Computed values

Compound; Functional; Remark; Highest Γ-point phonon frequency [cm⁻¹]
tetrataenite (NiFe); PBEsol; without LO-TO splitting; 300